Calculated properties

rhombohedral Pd2Se3 (space group R-3c), Pd_Se^× center, 30 atoms per supercell by rev-vdW-DF2 → electronic DOS in a window of about ±0.4 eV centered on the Fermi energy 0.538 states/eV per atom
tetragonal Nb2PdSi2 (space group P4/mbm), Ti_Nb center, 1 out of 12 by HSE06 hybrid DFT → electronic DOS in a window of about ±0.4 eV centered on the Fermi energy 0.417 states/eV per atom
trigonal HfTiSi (space group P31m), V_Si^× center (next to 6 Hf and 3 Ti), 27 atoms per supercell by SCAN+rVV10 → electronic DOS in a window of about ±0.4 eV centered on the Fermi energy 0.675 states/eV per atom
TaNbAsP (space group P1) by DFT (PBEsol) → electronic DOS in a window of about ±0.4 eV centered on the Fermi energy 0.220 states/eV per atom
orthorhombic GaAlNAs (space group P2221), V_Ga^× center, 32 atoms per supercell by DFT-LDA → electronic DOS in a window of about ±0.4 eV centered on the Fermi energy 0.188 states/eV per atom
tetragonal ScCo2NiC (space group P4/mmm) by DFT (PBEsol) → electronic DOS in a window of about ±0.4 eV centered on the Fermi energy 0.681 states/eV per atom
Nb3VRu4 (space group P4/mmm) by r²SCAN+rVV10 → electronic DOS in a window of about ±0.4 eV centered on the Fermi energy 0.859 states/eV per atom
tetragonal Mn2Au9Ag (space group P4/mmm), V_Mn^× center, 24 atoms per supercell by DFT (PBEsol) (remark: not the ground state) → electronic DOS in a window of about ±0.4 eV centered on the Fermi energy 0.431 states/eV per atom, near-E_F spin polarization -31.53 %, total spin moment per cell 13.83 μ_B, largest local magnetic moment (spin contribution) 4.238 μ_B
trigonal Hf3NbC2Si2 (space group P3m1), Hf_Nb^× center, 32 atoms per supercell by optB88-vdW → electronic DOS in a window of about ±0.4 eV centered on the Fermi energy 0.393 states/eV per atom
cubic Rh7Ga (space group Fm-3m), Si_Ga center, 1 out of 4 by r²SCAN+SOC → electronic DOS in a window of about ±0.4 eV centered on the Fermi energy 0.984 states/eV per atom
monoclinic Ge6Si5C (space group Pm), Al_Si center (site 2 of 5), 1 out of 10 by HSEsol → electronic DOS in a window of about ±0.4 eV centered on the Fermi energy 0.116 states/eV per atom
tetragonal Ti3IrRh2 (space group P4/mmm) by HISS → electronic DOS in a window of about ±0.4 eV centered on the Fermi energy 0.656 states/eV per atom
Heusler NbRu2Al, Sb_Ru center, 25% Sb doping by DFT-LDA → electronic DOS in a window of about ±0.4 eV centered on the Fermi energy 0.499 states/eV per atom
monoclinic CoNi4O8 (space group C2/m), Pd_Ni center (site 3 of 3), 1 out of 8 by DFT (PBEsol) (remark: doubtful: the cell isn't fully relaxed) → electronic DOS in a window of about ±0.4 eV centered on the Fermi energy 0.570 states/eV per atom, near-E_F spin polarization -23.96 %, total spin moment per cell 1.465 μ_B, largest local magnetic moment (spin contribution) 1.159 μ_B
tetragonal Ba3Pd4Au4 (space group I-42m) by rev-vdW-DF2 (remark: doubtful: the average over energy may be far from the value at the Fermi level itself, and can even change the other way) → electronic DOS in a window of about ±0.4 eV centered on the Fermi energy 0.315 states/eV per atom
rhombohedral Hf3Rh4In (space group R-3m), V_Hf^× center (8-fold site), 32 atoms per supercell by r²SCAN+SOC → electronic DOS in a window of about ±0.4 eV centered on the Fermi energy 0.645 states/eV per atom
hexagonal palladium(II) selenide (space group P63/mmc) by DFT (PBEsol) → electronic DOS in a window of about ±0.4 eV centered on the Fermi energy 0.537 states/eV per atom
hexagonal YScB4 (space group P6/mmm) by HSE06 hybrid DFT → electronic DOS in a window of about ±0.4 eV centered on the Fermi energy 0.236 states/eV per atom
Sc25Cd2N27 (space group I4/mmm), middle pair by r2SCAN meta-GGA → electronic DOS in a window of about ±0.4 eV centered on the Fermi energy 0.176 states/eV per atom, binding energy E_b of the defect pair (negative for attraction) 0.100 eV
TaSi6C7 (space group R3m), Ge substituting for C (site 7 of 7), 14.3% Ge by HSE06 hybrid DFT → electronic DOS in a window of about ±0.4 eV centered on the Fermi energy 0.144 states/eV per atom
hexagonal Ta3Bi2S6 (space group P63/mcm), Fe_Bi center, 1 out of 8 by HSE12 → electronic DOS in a window of about ±0.4 eV centered on the Fermi energy 0.237 states/eV per atom, near-E_F spin polarization 12.85 %, total spin moment per cell 1.294 μ_B, largest local magnetic moment (spin contribution) 2.561 μ_B
trigonal NiCu2Zn3 (space group P-3m1) by HSE06 hybrid DFT → electronic DOS in a window of about ±0.4 eV centered on the Fermi energy 0.277 states/eV per atom
orthorhombic HfTi2C (space group Cmmm), V_Ti^× center, 36 atoms per supercell by SG4 → electronic DOS in a window of about ±0.4 eV centered on the Fermi energy 0.911 states/eV per atom
cubic Cr23C6 (space group Fm-3m), vanadium substitutional on Cr (12-fold site), 1 out of 23 by MS0 → electronic DOS in a window of about ±0.4 eV centered on the Fermi energy 0.718 states/eV per atom